Simulation summary

1. VCr in Pm-3m: r2SCAN net magnetic moment 0.4 μB/atom
2. orthorhombic TlBi$_{4}$O$_{4}$Cl$_{7}$ in No. 20: r2SCAN formation energy -1.3 eV/atom
3. monoclinic Co$_{2}$Ni$_{3}$Al$_{4}$ in No. 12: r2SCAN density 6.36 g/cm³, energy above competing phases 17 meV/atom, cohesive energy 4.75 eV/atom, states at Fermi level 0.38 per eV per atom
4. hexagonal SrLa$_{2}$Cu$_{6}$(10$\bar{1}$3) surface in No. 191: r2SCAN surface energy 0.9 J/m2